DFT results

Formula & Symmetry & System & Functional & Remark & Result \\
\hline
Cs2SnCl2I2 & I4/mmm & +1.6% biaxial strain in the (100) plane, other dimensions held & DFT-PBEsol & - & lowest optical phonon frequency at Γ (imaginary shown as negative) 24.29 cm^-1 \\
La$_2$CdCuSi$_2$ & P$\bar{6}$m2 & - & DFT-PBEsol & doubtful & phonon-induced electrical resistivity parallel to the basal plane at 300 K 170.1 micro-ohm cm; c-axis resistivity due to electron-phonon scattering at 300 K 322.7 micro-ohm cm; λ$_e$-ph 1.186; conduction-electron mean free path at 300 K 1.163 nm \\
In2Ga2S3Se & R3m & +1% biaxial strain in the (0001) plane & HSE06+D3(BJ) & - & calculated bandgap energy 1.50 eV \\
YbNi$_4$Cd & F$\bar{4}$3m & (111) in-plane biaxial strain of -2% & DFT-PBEsol & - & mean density of states in a window of roughly ±0.2 eV centred on E$_F$ 2.710 states/eV per atom; E(ε) − E(0) 10.04 meV per atom; average in-plane normal stress (+ tensile, − compressive) -6.169 GPa \\
CuPt-ordered GaP$_{0.5}$As$_{0.5}$ & - & (0001) in-plane biaxial strain of -0.5% & GFN1-xTB (tight binding) & - & volume 23.0 Å³ per atom \\
Hf$_2$Ta$_2$C$_3$N & Pmmm & - & DFT-r2SCAN & - & enthalpy of formation -1.11 eV/atom \\
InCu$_2$PSe$_4$ & I$\bar{4}$2m & - & DFT-HSE06 & - & average electron effective mass 0.34 m_e \\
K$_2$RhO$_2$F & P$\bar{3}$m1 & - & SOGGA11 & - & static dielectric constant κ 12.2 \\
B2 IrAl & Pm-3m & - & DFT (LDA) & without LO-TO splitting & highest phonon wavenumber at q = 0 (without LO–TO splitting) 296 cm^-1 \\
La$_2$PtRhP$_2$ & P$\bar{6}$m2 & - & SevenNet-l3i5 (machine-learned potential) & - & G$_H$ 29.89 GPa; Hill Young's modulus E$_H$ 82.41 GPa; elastic stiffness coefficient c$_{11}$ 183.4 GPa; elastic stiffness coefficient c$_{12}$ 137.6 GPa; elastic stiffness coefficient c$_{13}$ 74.34 GPa; elastic stiffness coefficient c$_{33}$ 128.1 GPa \\
SrSn$_2$S$_3$ & P$\bar{3}$m1 & - & TM & - & average electron effective mass 0.23 m_e \\
In$_3$Ga$_2$AlP$_2$As$_4$ & P1 & - & DFT-r2SCAN & - & volume 24.6 Å³ per atom \\